interstitial H in amorphous In-Ga-Zn oxide (In:Ga:Zn = 4:2:3), charge -1, as a hydroxyl whose O is bonded to Ga at 1.90 Å, Zn at 1.96 Å, with the next O 2.02 Å from H by r2SCAN (remark: a learned potential made the glass; this method's wavenumbers just missed their lab check) => harmonic O-H stretch wavenumber 3448 cm-1, O-H bond length 0.981 Å, Bader charge of H 0.61 e
gas-phase reaction Fe(CO)4(thf) → Fe(CO)3(thf) + CO, thf: tetrahydrofuran by PBE0-D3(BJ) => Fe-C distance to the leaving ligand in the reactant 1.793 Å, total Wiberg-Mayer bond order to the leaving ligand 0.80, relaxed force constant of the bond that breaks 268 N/m, Bader charge on the leaving ligand in the reactant -0.24 e, electronic dissociation energy to unrelaxed fragments 212 kJ/mol
5-layer stack of BN in Ab Bc Ab Bc Ab stacking, stacking sequence read from the bottom up, capital letters denote anions by optB86b-vdW (remark: not checked against measurements) => spacing between the facing atomic planes of layers 1 and 2 (from the bottom) 3.258 Å, spacing between the facing atomic planes of layers 2 and 3 (from the bottom) 3.247 Å, spacing between the facing atomic planes of layers 3 and 4 (from the bottom) 3.247 Å, spacing between the facing atomic planes of layers 4 and 5 (from the bottom) 3.258 Å
amorphous SiO2 with 4.1 OH/nm², full inhibitor layer of 3-hexyne (bound by hexyne + H* → C6H11*), 1.45 nm² periodic slab, molecular surface concentration 3.4 nm⁻² by ωB97M-V//r²SCAN+rVV10 (remark: r2SCAN+rVV10 missed its lab check on layers' densities and losses; one patch of a glass that a learned potential made; the slab has a lower form; this layer may not form) => mean reaction energy per molecule -1.46 eV
perovskite SrTiO3 with 4 La for Sr and 4 Ga for Ti in 8 formula units, one quasi-random cell, stress-free by HSE06 on r²SCAN+rVV10 geometries (remark: not checked against measurements) => energy relative to 0.5 perovskite SrTiO3 + 0.5 perovskite LaGaO3 21.4 meV per formula unit
pair of neutral Al and Ti atoms in vacuum, lowest state found, classical two-body scattering using the repulsive portion of V(R), COM collision energy by scalar-relativistic PBE0 (remark: not checked against measurements) => momentum-transfer cross section (at 100 eV) 3.16 Å², momentum-transfer cross section (at 300 eV) 1.75 Å², momentum-transfer cross section (at 1000 eV) 0.765 Å², momentum-transfer cross section (at 3000 eV) 0.340 Å²
the gas-phase dissociative ionization e⁻ + SiCl2(NHMe2) → SiCl(NHMe2) + Cl⁺ + 2 e⁻ by CCSD(T)//ωB97X-D3(BJ) (remark: not checked against measurements) => thermochemical threshold energy at 0 K 17.35 eV
regular O atom near the interface of amorphous SiO2 on β-Ga2O3(-201), 5.8 Å into the amorphous SiO2 from interface 2, total charge +1, reaction: among the atoms of O-H, a step that breaks O-H and forms O-H by HISS + transition-state theory with a kT/h prefactor (remark: one path at one site in one model; a more direct path may be much lower; not checked against measurements) => log10 of the zero-point-corrected forward rate per second (at 125 °C) -7.3, log10 of the zero-point-corrected forward rate per second (at 400 °C) 1.2, log10 of the zero-point-corrected reverse rate per second (at 125 °C) -3.3, log10 of the zero-point-corrected reverse rate per second (at 400 °C) 3.5